r²SCAN gives a rhenium substitutional on niobium (ReNb) in strontium aluminum niobate (Sr2AlNbO6) in #225 (site fraction 1/4) a total magnetization of the cell of 2 μB.
BEEF-vdW gives a neutral Sr vacancy in SrBiAsO5 in P-1 (32-atom cell) (remark: doubtful) a total magnetization of the cell of 0.128 μB and a maximum spin magnetic moment on a single atom of 0.019 μB.
PBEsol predicts that an iridium substitutional on cobalt (IrCo) (next to 8 Co and 4 Cr) in CrCo3 in #123 (site fraction 1/24) (remark: doubtful) has a total magnetization of the cell of 22.56 μB.
mBEEF gives an indium substitutional on mercury (InHg) in Li2HgBr4 in #111 (site fraction 1/4) a total magnetization of the cell of 1.002 μB and a maximum spin magnetic moment on a single atom of 0.371 μB.
PBEsol gives a manganese substitutional on ruthenium (MnRu) in Mg2RuH4 in #63 (site fraction 1/8) a total magnetization of the cell of 1 μB and a maximum spin magnetic moment on a single atom of 0.767 μB.
r2SCAN+rVV10 predicts that a manganese substitutional on aluminum (MnAl) (site 2 of 3) in Ga4Al3N7 in #8 (16.7% Mn doping) has a total magnetization of the cell of 4 μB and a maximum spin magnetic moment on a single atom of 3.314 μB.
PBEsol gives a phosphorus substitutional on selenium (PSe) in CsCrSe2 in #166 (site fraction 1/14) a total magnetization of the cell of 20 μB and a maximum spin magnetic moment on a single atom of 2.984 μB.
rVV10 gives a palladium substitutional on cadmium (PdCd) in zinc blende cadmium sulfide (site fraction 1/16) a total magnetization of the cell of 1.998 μB and a maximum spin magnetic moment on a single atom of 0.867 μB.
PBEsol+SOC predicts that an iron substitutional on silicon (FeSi) (site 3 of 3) in delta-strontium metasilicate (site fraction 1/6) has a total magnetization of the cell of 3.997 μB, a maximum spin magnetic moment on a single atom of 2.965 μB and a magnitude of the largest atomic orbital magnetic moment of 0.006 μB.
GAM predicts that a silver substitutional on lutetium (AgLu) in thortveitite-type lutetium pyrosilicate (site fraction 1/6) has a total magnetization of the cell of 2 μB and a maximum spin magnetic moment on a single atom of 0.659 μB.
PBEsol gives Mn substituting for Fe in K3NaFe2O8 in P-3m1 (1 in 4) a total magnetization of the cell of 7 μB and a maximum spin magnetic moment on a single atom of 1.234 μB.
r²SCAN gives a manganese substitutional on titanium (MnTi) in TiZnIn2 in #123 (12.5% Mn doping) (remark: doubtful) a total magnetization of the cell of 4.373 μB.
PBEsol gives a chlorine substitutional on oxygen (ClO) (site 3 of 5) in lead scandium tantalate (Pb2ScTaO6) in #25 (16.7% Cl doping) (remark: doubtful: the moment doesn't fit the electron count, so bands are partly filled on this k-mesh) a total magnetization of the cell of 0.613 μB and a maximum spin magnetic moment on a single atom of 0.053 μB.
r2SCAN+D3(BJ) gives a rhenium substitutional on zirconium (ReZr) in t-zirconia (site fraction 1/16) a total magnetization of the cell of 1 μB and a maximum spin magnetic moment on a single atom of 0.579 μB.
PBEsol predicts that a potassium substitutional on calcium (KCa) in α-calcium fluoride (25% K doping) has a total magnetization of the cell of 1 μB and a maximum spin magnetic moment on a single atom of 0.127 μB.
r2SCAN+D3(BJ) gives a neutral In vacancy (site 4 of 8) in In8Te3Se4S in P3m1 (48-atom cell) (remark: doubtful) a total magnetization of the cell of 0.458 μB and a maximum spin magnetic moment on a single atom of 0.048 μB.